Simulation summary

| compound | space group | case | method | remark | result |
|---|---|---|---|---|---|
| Fe2Pt2PdMn3 | C2/m | - | PBEsol | - | average DOS within approximately ±0.4 eV of the Fermi level 1.340 states/eV per atom; spin polarisation near the Fermi level -4.66 %; highest spin moment of any atom 3.221 μB |
| CrZrB | P4/nmm, no. 129 | (001) facet, slab thickness = 20.1 Å | HSE06 | - | theoretical E_gap 0.00 eV |
| Ru2IrSi3 | P4/mmm | (110) surface, 6.3 Å film | PBEsol | - | surface energy σ 1.41 J/m2 |
| NiCo2Rb2S4 | Fmmm, no. 69 | - | r²SCAN+rVV10 | - | theoretical E_gap 0.49 eV |
| LiAgCl2 | I-42d | S substituting for Cl, 1 in 16 | LDA | - | cell spin magnetic moment 1 μB; highest spin moment of any atom 0.472 μB |
| CuNi | P63/mmc, no. 194 | (10-10) facet, slab thickness = 4.3 Å | PBEsol | - | surface energy σ 2.07 J/m2 |
| Bi3As5Te6 | Pm, no. 6 | - | PET-OMat-S+D3(BJ) (machine-learned potential) | - | compression modulus 43 GPa |
| CuAcF6 | R-3m, no. 166 | (11-20) facet, slab thickness = 7.1 Å | PBEsol | - | magnetic moment per atom 0.25 Bohr magnetons per atom |
| CuBaAs | P213, no. 198 | (001) facet, slab thickness = 6.6 Å | LDA | - | VBM depth below vacuum 3.08 eV |
| NbScGe | - | (001)-oriented slab, around 7 Å in thickness, indices relative to the ordered structure's axes, outermost Sc exchanged for Sb | WC | doubtful | average DOS within approximately ±0.2 eV of the Fermi level 0.468 states/eV per atom |
| PdPtRhNb | I-4m2, no. 119 | V_Rh× defect, 32 atoms per supercell | PBEsol | - | average DOS within approximately ±0.4 eV of the Fermi level 0.688 states/eV per atom |
| AlZnNi4Hf2 | P-3m1, no. 164 | - | PBEsol | - | frequency of the lowest Γ-point optical mode (negative values denote imaginary frequencies) 95.20 cm-1 |
| TiV3 | P4/nmm | (001) surface, 12.5 Å film | HSE03 | doubtful: it includes the strain energy of another functional's geometry | surface energy σ 1.38 J/m2 |
| half-Heusler PtLuSb | F-43m, no. 216 | (110) facet, slab thickness = 13.7 Å | r²SCAN | - | theoretical E_gap 0.00 eV |
| ScYSe2 | R3m, no. 160 | V_Se× defect (site 2 of 2), 28-atom cell, chemical potentials of the pure elements | r²SCAN | - | defect formation energy 4.91 eV |
| Mo8WNb2 | C2/m, no. 12 | - | PBEsol | - | frequency of the lowest Γ-point optical mode (negative values denote imaginary frequencies) 113.0 cm-1 |
| CaHfGeO5 | C2/c | - | r²SCAN | - | a-axis lattice constant 6.829 Å; b-axis lattice constant 9.104 Å; lattice parameter c 7.440 Å |
| NiCuTe | F-43m | - | PBEsol+DMFT | - | long-time d-shell moment in the paramagnet (maximum over sites) 0.063 μB; maximum instantaneous local moment of a d shell 0.928 μB |
| Fe2HfSr3O9 | P-3m1, no. 164 | Mn_Fe defect, on 1 of 6 sublattice sites | r²SCAN | doubtful: the cells may differ in a second way, such as a distortion that only some of them made, so their differences needn't come from the stated change | theoretical energy separation between the highest filled and lowest empty states 0.188 eV |
| Mg5Rh6Bi | Cmmm | (010) surface, 6.6 Å film | r²SCAN+SOC | - | average DOS within approximately ±0.2 eV of the Fermi level 0.618 states/eV per atom |
| VNi2P3 | Pmc21, no. 26 | (110) facet, slab thickness = 9.0 Å | PBEsol | - | surface energy σ 1.38 J/m2 |
| AlGaCu2Se4 | I-42m, no. 121 | Bi_Se defect, on 1 of 16 sublattice sites | r²SCAN | - | a-axis lattice constant 5.565 Å; lattice parameter c 11.43 Å; average distance from the dopant site to its 4 nearest neighbors 2.630 Å; atomic volume change ΔΩ/Ω0 2.033 % |
| Pd9MnCr2 | P4/mmm, no. 123 | Zn_Pd defect (site 3 of 4), on 1 of 36 sublattice sites | r²SCAN | - | substitution energy E_sub -1.01 eV |
| ordered BaSe0.5Te0.5 | Pmmn, no. 59 | (010) facet, slab thickness = 10.2 Å | LDA | - | electron affinity χ 2.12 eV |